First-principles data

DFT-r2SCAN gives LiScPdGe (space group F-43m) a mean atomic volume of 15.3 Å³ per atom.